Simulation summary

- beta-Ga2O3 in C2/m, Zr on Ga's site next to interstitial H, charge 0, at a 6-fold site of Ga, Cs symmetry: PBEsol at r2SCAN's lattice ⟨d(H–Ga)⟩ (defect H, 2 neighbors, 80-site cell, 1 k-point) 1.847 angstrom
- zinc-blende GaAs in F-43m, Ga on As's site next to interstitial H, charge -1, Cs symmetry: RPBE at r2SCAN's lattice (remark: the cell may be too small) ⟨d(H–Ga)⟩ (defect H, 2 neighbors, 64-site cell, 1 k-point) 1.679 angstrom